Task: estimate the RPBE result for Mo atom migration along the coincidence-matched Ir(111)/TiN(111) heterointerface with Ti-terminated TiN (domain-matched at 16:13 surface unit cells, 13.9° twist, TiN carrying strains of 0.8% and 0.8%) (remark: the same calculation in r2SCAN missed its lab check; an idealized interface; metastable, as the host can rebuild around the defect).
Answer: energy of the pair of substitutional Mo and a vacancy on Ir sites above the most stable state of Mo there 1.17 eV